Simulation summary

Compound	Symmetry	Case	Functional	Remark	Result
PtS	P42/mmc	Lu substituting for Pt, 1 in 16	SevenNet-l3i5 (machine-learned potential)	-	ΔE_sub -2.71 eV
TaWCo4	P63mc	-	r2SCAN+rVV10	-	cell volume per atom 11.9 Å³/atom
Fe2MgBa3O9	P-3m1	-	HISS	-	calculated width of the largest electronic gap close to EF 1.527 eV; calculated energy of the lowest unoccupied state relative to the highest occupied state 1.527 eV; maximum local spin moment 2.923 μ_B
BiCaSbO6	P312	-	AM05	-	cell volume per atom 14.3 Å³/atom
Y2Ge	P31m	Pb_{Ge} center (site 2 of 2), 1 out of 9	MACE-MPA-0 (machine-learned potential)	-	ΔE_sub 0.67 eV
SnGeSi2O8	P-4	H_{O} center (next to 1 Si), 1 out of 16	optB86b-vdW	-	net magnetic moment of the simulation cell (spin only) 1 μ_B; maximum local spin moment 0.334 μ_B
SnInAu	P42/mmc	-	DFT-HSE06	-	density of states within about 0.4 eV of the Fermi energy 0.316 states/eV per atom
Pt5NiGe3	Amm2	-	PET-OMat-S (machine-learned potential)	-	cell volume per atom 15.3 Å³/atom
Au2Ti	I4/mmm	W_{Ti} center, 1 out of 9	r2SCAN+D3(BJ)	-	density of states within about 0.4 eV of the Fermi energy 0.514 states/eV per atom; spin polarisation of the electronic states near the Fermi level 38.79 %; net magnetic moment of the simulation cell (spin only) 4.358 μ_B; maximum local spin moment 0.626 μ_B
Cu2SiS3	Imm2	(010) facet, slab thickness = 10.8 Å	r2SCAN+D4	-	VBM depth below vacuum 4.73 eV
HfCoSi	Pnma	neutral Hf-on-Co antisite, 24-atom cell	DFT-PBEsol	-	density of states within about 0.4 eV of the Fermi energy 0.689 states/eV per atom
ZnAuTi4C2	P-6m2	(11-20) facet, slab thickness = 4.5 Å	DFT-HSE06	-	density of states within about 0.2 eV of the Fermi energy 0.458 states/eV per atom
Sn7Ge6Si3	P3m1	As substituting for Sn (site 5 of 7), 1 in 21	DFT-r2SCAN	-	density of states within about 0.4 eV of the Fermi energy 0.184 states/eV per atom
Si11C3	Cm	neutral V_{Si} center (site 6 of 11), 42-site supercell	DFT-r2SCAN	doubtful: a label or description may not fit the structure that was computed	density of states within about 0.4 eV of the Fermi energy 0.127 states/eV per atom
Mo2Si5C7	R3m	-	DFT (LDA)	-	density of states within about 0.4 eV of the Fermi energy 0.270 states/eV per atom
Ti3Co2Ni	C2/c	-	vdW-DF2	-	density of states within about 0.4 eV of the Fermi energy 0.813 states/eV per atom
PbFe2Mn4Si	P-4m2	-	SOGGA11	doubtful	density of states within about 0.4 eV of the Fermi energy 0.991 states/eV per atom; spin polarisation of the electronic states near the Fermi level 45.53 %; maximum local spin moment 2.740 μ_B
Mo7V2	P-3m1	neutral Mo_{V} center, 36-site supercell	DFT-r2SCAN	-	avg. 1NN radial relaxation around the defect (+ outward, − inward) 0.012 Å; greatest distance moved by any host atom 0.015 Å
AcCuTeO6	P312	-	MACE-MPA-0 (machine-learned potential)	-	min. optical phonon freq. at Γ (imag. as negative) 93.43 cm^-1
Sc4SbTe3	Cmmm	As substituting for Sb, 1 in 4	DFT-HSE06	doubtful: it includes the strain energy of another functional's geometry	ΔE_sub -1.25 eV
Cu9Ag	P4/m	neutral V_{Cu} center (next to 12 Cu), 30-atom host supercell, Cu-rich regime	PET-MAD-S 1.6 (machine-learned potential)	-	defect formation enthalpy ΔHf 1.28 eV
Co4RhNb	F-43m	neutral Nb_{Co} center, 24-site supercell	DFT-r2SCAN	-	density of states within about 0.4 eV of the Fermi energy 0.933 states/eV per atom; spin polarisation of the electronic states near the Fermi level -53.19 %; net magnetic moment of the simulation cell (spin only) 24.85 μ_B; maximum local spin moment 1.960 μ_B
Ca6S5	C2/m	(010) facet, slab thickness = 11.9 Å	HISS	doubtful: it includes the strain energy of another functional's geometry	surface energy γ 0.97 J m⁻²
Al6Ir5	Immm	-	DFT-PBEsol	-	ΘD (elastic) 417.0 K
HfZr5MnZn5	Imm2	-	DFT-HSE06	doubtful: it includes the strain energy of another functional's geometry	formation energy referenced to the Immm phases of Zr6MnZn5 and Hf6MnZn5 -2.837 meV atom⁻¹
Hf2ZrSn2Se10	P-1	neutral Zr-on-Hf antisite, 30-atom cell	HSE06+D3(BJ)	doubtful: the average over energy may be far from the value at the Fermi level itself, and can even change the other way	density of states within about 0.4 eV of the Fermi energy 0.093 states/eV per atom
ordered In0.875Ga0.125S	Pm	-	DFT-PBEsol	doubtful: it relaxed to a cell whose proportions differ from the given one's by over 8%	calculated width of the largest electronic gap close to EF 0.931 eV; calculated energy of the lowest unoccupied state relative to the highest occupied state 0.931 eV
Co2Pd2Ni	R3m	(11-20) surface, 5.2 Å film	HSE12s	doubtful: the run may have ended in a false, metastable or unconverged electronic or spin state	density of states within about 0.2 eV of the Fermi energy 0.300 states/eV per atom; spin polarisation of the electronic states near the Fermi level 4.85 %; maximum local spin moment 2.507 μ_B
InPdCa	P31m	Pt_{Pd} center (next to 3 Ca and 6 In), 1 out of 9	OFR2	doubtful: it includes the strain energy of another functional's geometry	ΔE_sub -0.43 eV
Ni2Mn3	P4/mmm	(001) facet, slab thickness = 7.6 Å	HSEsol	doubtful: it includes the strain energy of another functional's geometry	surface energy γ 3.34 J m⁻²
LiRbTeCl6	P312	-	r2SCAN+SOC	-	calculated bandgap energy 3.03 eV
Hg2As3Br	C2/c	(100) facet, slab thickness = 8.0 Å	DFT-HSE06	-	calculated Eg^dir 2.270 eV